Simulation summary

compound & system & functional & remark & reactive adsorption energy from the gas (negative if exothermic) [eV] \\
\hline
Pt(MeCp)Me3 adsorbed on bare θ-TaN(0001), ending in Ta & coverage 1.12 per nm², reacted: split into PtC6H7 (on Ta) and 3 × CH3 (on Ta), 3 Pt-C bonds opened & r2SCAN+rVV10 & this method missed its lab check; the surface is metastable, as it has a lower form; other products may be lower & -8.77 \\